DFT results

According to transition-state theory on ωB97M-V//r2SCAN+rVV10, the reaction O-H* + Hf(NEtMe)4 → O-Hf(NEtMe)3* + HNEtMe (Hf(NEtMe)4 = tetrakis(ethylmethylamido)hafnium) on α-cristobalite SiO2(101) surface with a single-silanol density of 4.9 nm⁻² (at a gas pressure of 10 Pa, in a 1.63 nm² simulation cell) (remark: r2SCAN+rVV10 missed its lab check on sticking probabilities; an upper limit; no saddle was found) has a log10 of the fraction of impinging molecules that react at 250 °C of 0.0.
According to optB88-vdW//r2SCAN+rVV10, the reaction O-H* + LaCp3 → O-La(C5H5)2* + CpH (LaCp3 = tris(cyclopentadienyl)lanthanum) at a full inhibitor layer of (dimethylamino)trimethylsilane (bound by SiMe3(NMe2) + H* → SiC3H9* + C2H7N; 2.5 per nm²), less one molecule per cell, on a-HfO2 slab with 6.7 surface OH per nm² (supercell area of 1.19 nm²) (remark: not checked against measurements; one patch of a glass that a learned potential made) has an E_TS relative to the separated reactants of -0.48 eV, an energy barrier with respect to the adsorbed state of 1.04 eV, a ΔE_TS = E_TS(with inhibitor) − E_TS(without inhibitor), best site on each surface of 0.83 eV, a reaction energy with the products still adsorbed, referenced to the separated reactants of -0.96 eV and a reaction energy from the separated reactants to the separated products of -1.55 eV.
At the r2SCAN+rVV10 level, the reaction C8H20NSi* + H2O → SiMe2(nBu)(NMe2) + OH* at a full inhibitor layer of butyl(dimethylamino)dimethylsilane (bound by SiMe2(nBu)(NMe2) → SiC8H20N* + ½ H2; 2.0 per nm²) on pristine W(110) (supercell area of 1.48 nm²) shows a zero-point energy of the transition state less that of the separated reactants of -0.06 eV.
At the r2SCAN+rVV10 level, MoCl5 adsorbed on a full inhibitor layer of aniline (bound by aniline → C6H6N* + ½ H2; 3.7 per nm²), less one molecule per cell, on pristine Cu(110) (supercell area of 1.08 nm²) (remark: not checked against measurements) shows an adsorption energy for molecular (undissociated) adsorption, negative if favourable of -3.88 eV.
At the r2SCAN+rVV10 level, the reaction HfCl4 → HfCl3* + Cl* at a full inhibitor layer of ethanol (bound by EtOH → C2H5O* + ½ H2; 7.8 per nm²) on distorted bare cubic TaN(100) surface (supercell area of 1.54 nm²) (remark: not checked against measurements; from a constrained structure, not a true saddle; its electronic state is in doubt; the ideal slab's distortion is peculiar to this cell) shows an E_TS relative to the separated reactants of 3.14 eV and an energy barrier with respect to the adsorbed state of 3.52 eV.
According to RPBE//r2SCAN+rVV10, the reaction SiMe2(C2H4CF3)(NMe2) → C7H15F3NSi* + H* (by C-H scission, with the H going to the surface's N; SiMe2(C2H4CF3)(NMe2) = (dimethylamino)dimethyl(3,3,3-trifluoropropyl)silane) on bare TiN(100) (1.16 nm² cell) (remark: r2SCAN+rVV10 missed its lab check on barriers; crowded by its periodic images) has an energy barrier with respect to the adsorbed state of 1.53 eV and an E_TS relative to the separated reactants of 2.42 eV.
According to r2SCAN+rVV10, the reaction Ru(tmm)(CO)3 → Ru(tmm)(CO)2* + CO* (Ru(tmm)(CO)3 = tricarbonyl(trimethylenemethane)ruthenium) at a full inhibitor layer of (dimethylamino)trimethylsilane (bound by SiMe3(NMe2) → SiC4H12N* + CH3*; 1.1 per nm²) on pristine W-terminated WC(0001) surface (supercell area of 0.88 nm²) (remark: not checked against measurements) has an E_TS relative to the separated reactants of -3.41 eV, an energy barrier with respect to the adsorbed state of 0.17 eV, a ΔE_TS = E_TS(with inhibitor) − E_TS(without inhibitor), best site on each surface of 2.51 eV and a reaction energy with the products still adsorbed, referenced to the separated reactants of -3.82 eV.
At the rev-vdW-DF2//r2SCAN+rVV10 level, the reaction Ru(acac)3 → C15H20O6Ru* + H* (by C-H scission; Ru(acac)3 = tris(acetylacetonato)ruthenium) at a full inhibitor layer of (dimethylamino)trimethylsilane (bound by SiMe3(NMe2) → SiC5H14N* + ½ H2; 1.9 per nm²) on bare Ru(0001) (1.57 nm² cell) (remark: not checked against measurements; the inhibitors move aside, over an unknown barrier) shows a reaction energy with the products still adsorbed, referenced to the separated reactants of -0.54 eV.
At the ωB97M-V//r2SCAN+rVV10 level, the reaction Ge-H* + aniline → Ge-NHPh* + H2 on Ge(100)-(2×1), with one H on each dimer atom (1.28 nm² cell) (remark: r2SCAN+rVV10 missed its lab check on barriers; a lower path may exist) shows an energy barrier with respect to the adsorbed state of 2.35 eV and an E_TS relative to the separated reactants of 1.88 eV.
According to transition-state theory on r2SCAN+rVV10, the reaction HfCl4 → HfCl3* + Cl* at a full inhibitor layer of butanethiol (bound by BuSH + OH* → C4H9S* + H2O; 5.2 per nm²) on a-InGaZnO4 slab with 6.9 surface OH per nm² (at a gas pressure of 10 Pa, in a 1.16 nm² simulation cell) (remark: not checked against measurements; a surface atom is drawn up, over an unknown barrier; from a constrained structure, not a true saddle; one patch of a glass that a learned potential made; the slab has a lower form; the top may be a constrained point on the way into the layer; with estimated vibrations) has a log10 of the surface reaction rate constant relative to the adsorbed state, k in s⁻¹, T = 250 °C of 4.1.
According to rev-vdW-DF2//r2SCAN+rVV10, MoO2Cl2 adsorbed on a full inhibitor layer of octylphosphonic acid (bound by OctPO3H2 → PC8H18O3* + ½ H2; 5.9 per nm²) on pristine Mo(110) (supercell area of 1.54 nm²) (remark: not checked against measurements) has an adsorption energy for molecular (undissociated) adsorption, negative if favourable of -0.52 eV.
At the r2SCAN+rVV10 level, an inhibitor layer of butanethiol (bound by BuSH → C4H9S* + ½ H2) on pristine Rh(111) (0.99 nm² supercell, coverage of 1.0 molecules/nm²) shows an average S-Rh distance in the surface bonds of 2.27 Å, a mean net Bader charge of the largest adsorbed fragment per molecule of -0.10 e and a change in surface dipole moment per simulation cell from the uninhibited surface (positive when its positive end faces outward) of 0.55 e Å.
At the transition-state theory on rev-vdW-DF2//r2SCAN+rVV10 level, the reaction O-H* + Hf(NMe2)4 → O-Hf(NMe2)3* + HNMe2 (Hf(NMe2)4 = tetrakis(dimethylamido)hafnium) at a full inhibitor layer of butylphosphonic acid (bound by BuPO3H2 → PC4H10O3* + H*; 2.8 per nm²) on native oxide of Co metal (wurtzite CoO(0001) model, 5.7 bridging OH groups per nm²) (at a gas pressure of 10 Pa, in a 1.40 nm² simulation cell) (remark: not checked against measurements; a product has no bond to the surface, and might desorb; a surface atom is drawn up, over an unknown barrier; an unconfirmed saddle; other bonds change too; the true top may be higher; this method nearly closes the oxide's gap; with estimated vibrations) shows a log10(r_net / s⁻¹) per site at 150 °C, competing reactions neglected of 4.1, a log10(r_net / s⁻¹) per site at 250 °C, competing reactions neglected of 3.0 and a log10(r_net / s⁻¹) per site at 350 °C, competing reactions neglected of 1.7.
According to transition-state theory on r2SCAN+rVV10, the reaction C4H11O3Si* + H2O → Si(nBu)(OH)3 + OH* at a full inhibitor layer of butyltrihydroxysilane (bound by Si(nBu)(OH)3 + NH2* → SiC4H11O3* + NH3; 3.4 per nm²) on NH2/NH-terminated amorphous Si3N4 (4.3 NH2/nm², 4.3 NH/nm²) (at a gas pressure of 10 Pa, in a 1.16 nm² simulation cell) (remark: this method missed its lab check on layers' densities and losses; its edge-sharing tetrahedra may be unusually reactive; one patch of a glass that a learned potential made; the slab has a lower form) has an Arrhenius E_a of the reaction from the adsorbed state at 250 °C of 1.71 eV, a lg(A/s⁻¹) for the forward reaction of the adsorbed reactant, T = 250 °C of 11.8, a log10 of the surface reaction rate constant relative to the adsorbed state, k in s⁻¹, T = 250 °C of -4.7, a log k_b (base 10, backward reaction, s⁻¹) at 250 °C of 0.3, an E_a for desorption of the gaseous product (Arrhenius, 250 °C) of 1.17 eV and a log10 of the product desorption prefactor in s⁻¹ (250 °C) of 20.0.
According to r2SCAN+rVV10, the reaction O-H* + ZnEt2 → O-ZnEt* + C2H6 (ZnEt2 = diethylzinc) at a full inhibitor layer of aniline (bound by aniline + OH* → C6H6N* + H2O; 4.5 per nm²) on a-Al2O3 slab with 7.2 surface OH per nm² (supercell area of 1.11 nm²) (remark: not checked against measurements; one patch of a glass that a learned potential made; the slab has a lower form) has an E_TS relative to the separated reactants of 1.36 eV, an energy barrier with respect to the adsorbed state of 1.86 eV, a ΔE_TS = E_TS(with inhibitor) − E_TS(without inhibitor), best site on each surface of 2.07 eV, a reaction energy with the products still adsorbed, referenced to the separated reactants of -1.15 eV and a reaction energy from the separated reactants to the separated products of -0.93 eV.
At the HSE06-D3(BJ)//r2SCAN+rVV10 level, the reaction Ru(acac)2(CO)2 → Ru(acac)(CO)2* + acac* (Ru(acac)2(CO)2 = bis(acetylacetonato)dicarbonylruthenium) on a-TiO2 slab with 4.1 surface OH per nm² (supercell area of 1.46 nm²) (remark: r2SCAN+rVV10 missed its lab check on barriers; one patch of a glass that a learned potential made; the saddle may be that of another motion) shows an E_TS relative to the separated reactants of -0.98 eV and a largest on-path barrier, referenced to a local minimum along the path of 0.71 eV.